fluorinated bixbyite In2O3(111) at 10.1 F/nm², etch step *InF4 + HCl(g) → *InF4-Cl + H (on 1 F) (HCl splitting its H-Cl bond), 1.78 nm² cell; r2SCAN+rVV10 (remark: not checked against measurements; the surface has many forms, and lower ones may exist); adsorption energy before reaction (negative if bound) -0.45 eV
c-silicon, C at a substitutional site adjacent to N at a substitutional site (CSi–NSi), net spin 1 μB at charge 0 and 0 μB at charge -1; hybrid DFT (HSE06); transition level above valence band (0/-1) 0.58 eV; transition level below conduction band (0/-1) 0.56 eV
diamond-cubic germanium (Fd-3m, No. 227), In at a substitutional site adjacent to S at a substitutional site (InGe–SGe), at the measured lattice, charge 0, spin 1/2, about C3v symmetry, nucleus: Ge with 4 Ge at 2.45 Å, 7.93 Å from the atom with the most spin, mean of 6 alike; PBEsol on HSE06 geometries (remark: the cell is far too small for this state; sensitive to the k-mesh; the isotropic part lacks core polarization); isotropic ⁷³Ge hyperfine coupling a -13.1 MHz; axial ⁷³Ge hyperfine coupling b (A∥ = a + 2b) -0.22 MHz
CH2OH on the (110) surface of molybdenum precovered with 3.6 PF3 species per nm², 1.12 nm² cell; RPBE//rev-vdW-DF2 (remark: the same calculation in rev-vdW-DF2 missed its lab check on clean surfaces); formation energy (against CH4(g), H2O(g) and H2(g)) 1.12 eV; change in adsorption energy from the clean surface (positive if weaker) -0.21 eV
cubic Mo3Al (Pm-3n, No. 223), Cr solute, rich limits set by the pure elements or spontaneous vacancies, ignoring other compounds; optB86b-vdW on r2SCAN geometries (remark: the same calculation in r2SCAN missed its lab check; this route is in doubt); equilibrium activation energy of diffusion by Mo vacancies, from its most stable site (Mo-rich) 6.17 eV; equilibrium activation energy of diffusion by Mo vacancies, from its most stable site (Al-rich) 5.87 eV
OH⁻ attack on SiH(SiH3)(OH)-H (a cluster representing silicon) with Si–H cleavage in water, 3 further explicit waters, etchant at 1 mol/L, associative path; ωB97M-V/SMD//B3LYP-D4 (remark: this method missed its lab check); gas-phase electronic part of the Gibbs energy barrier at 25 °C 49.9 kJ/mol; continuum solvation part of the Gibbs energy barrier at 25 °C -2.4 kJ/mol; zero-point part of the Gibbs energy barrier at 25 °C -3.6 kJ/mol; thermal enthalpy part of the Gibbs energy barrier at 25 °C -4.9 kJ/mol; entropic (-TΔS) part of the Gibbs energy barrier at 25 °C 12.4 kJ/mol
monoclinic hafnia, Ba-for-Hf substitution adjacent to interstitial H (Ba(Hf)–H(i)), charge 0, spin 1/2, about C1 symmetry, nucleus: O with 3 Hf at 2.00 to 2.88 Å, 1 O at 2.04 Å and 1 Ba at 2.44 Å, 2.04 Å from the atom with the most spin; DD-PBE0 on HSE06 geometries (remark: this charge is never the stable one); isotropic ¹⁷O hyperfine coupling a -64.7 MHz; axial ¹⁷O hyperfine coupling b (A∥ = a + 2b) -71.6 MHz; quadrupole coupling eQVzz/h of ¹⁷O -6.24 MHz; net spin on the atom (in its Voronoi cell) 0.423 electrons
amorphous Ta3N5, one Ar atom, at one cell's bottleneck, centred 1.65 Å from the nearest atom of the undisturbed glass, closest contact Ar to N 2.61 Å; r2SCAN on r2SCAN+rVV10 geometries (remark: not checked against measurements; a learned potential made the glass; bonds of the glass change; what the saddle joins is unconfirmed; the barrier is only a lower bound for its path; a lower path may be missing); barrier to permeation (highest point of the easiest path through the glass, relative to the free gas) 5.96 eV; barrier to diffusion (highest point of the easiest path through the glass, relative to the lowest site) 3.78 eV
In-Ga-O in the amorphous phase (In:Ga at. ratio 2:1), Ga atom (bonded to 5 O; 3.71 Å from the defect) at an O vacancy holding one H (charge -1; as H on metal; the missing O was bonded to 2 In and 2 Ga; nearest metals In at 1.9 Å, Ga at 1.9 Å, Ga at 2.1 Å, In at 2.6 Å and Ga at 3.5 Å); LAK on r2SCAN geometries (remark: such values missed their lab check; a learned potential made the glass; metals trap two of the electrons, and in HSE06 such forms are almost never as stable as charge +1); quadrupole coupling C_Q of ⁷¹Ga 27.4 MHz
rock salt ZnO with Si on 2.08% of the cation sites and compensating vacancies on 2.08% of the cation sites, stress-free, one quasi-random Zn46SiO48 cell; DFT (r2SCAN) (remark: the same calculation in r2SCAN+rVV10 missed its lab check); energy relative to the wurtzite phase 177.1 meV per formula unit
C-type scandia, vacancy-mediated La diffusion on the Sc sublattice, path: the lowest for long-range travel, charge -3; DFT (r2SCAN) (remark: a rival form or path lies close; not checked against measurements); migration volume (positive if pressure raises the barrier) -3.9 Å³; slope of the migration barrier with tensile biaxial strain in the (001) plane (minimum over orientations) 9 meV/%; slope of the migration barrier with tensile biaxial strain in the (001) plane (maximum over orientations) 104 meV/%; slope of the migration barrier with tensile strain under uniaxial stress along [110] (minimum over orientations) -55 meV/%; slope of the migration barrier with tensile strain under uniaxial stress along [110] (maximum over orientations) 68 meV/%
bare hexagonal La2O3(0001), ordered monolayer of the carboxylic acid C5H10O2 (R-COOH → RCOO* + H*, R = butyl, H* on a surface anion), 3.74 molecules per nm², 2 per cell; rev-vdW-DF2 (remark: this kind of calculation missed its lab check; such tilts were far too large; includes a rearrangement of the surface); mean tilt of the tails from the surface normal 64 degrees
monoclinic zirconium dioxide (P21/c, No. 14), N-for-O substitution adjacent to a Ti-for-Zr substitution (NO–TiZr), charge 0, spin 1/2, on the O site with 3 Zr at a mean 2.09 Å, about C1 symmetry, nucleus: Ti with 6 O at 1.86 to 2.35 Å and 1 N at 1.96 Å, part of the defect, 1.96 Å from the atom with the most spin; r2SCAN on HSE06 geometries (remark: not checked against measurements; this charge is never the stable one); quadrupole coupling eQVzz/h of ⁴⁷Ti -30.6 MHz
single Nb atom on freestanding 1T-PtS2 monolayer with two S vacancies at nearest sites on opposite faces; rev-vdW-DF2 on r2SCAN+rVV10 geometries (remark: the same calculation in r2SCAN+rVV10 missed its lab check; the empty opening is metastable; at its deepest site the atom has taken the place of one Pt, which it pushed off; a lower state that displaces an atom of the sheet isn't counted); binding energy (at its deepest site, against the free atom, positive if bound) 7.46 eV
adsorbate-free Ta(110) surface, ordered monolayer of the alkyne C8H6 (R-C≡CH → RCC* + ½ H2, R = phenyl), 3.72 molecules per nm², 2 per cell; r2SCAN+rVV10 on rev-vdW-DF2 geometries (remark: not checked against measurements); reaction energy per molecule (from the uncoated surface and the gas, negative if favourable) -4.72 eV; work function of the uncoated surface 5.01 eV
(101) face of alpha-cristobalite SiO2 carrying 4.9 hydroxyls per square nanometre as single silanols, N atom (in C6H16HfN2O; bonded to 2 C and Hf; N-C 1.45 Å, N-Hf 2.05 Å) of the adsorbed product of the step O-Hf(NEtMe)3* + O → O-HfO(NEtMe)2* + NEtMe (earlier: Hf(NEtMe)4 binds at O-H and loses NEtMe as HNEtMe), coverage 0.61 per nm²; PBEsol ΔSCF on r2SCAN+rVV10 geometries (remark: not checked against measurements; the product may have lower forms); core-level N 1s binding-energy shift (relative to N bonded to 2 C and Hf in gaseous Hf(NEtMe)4) 0.87 eV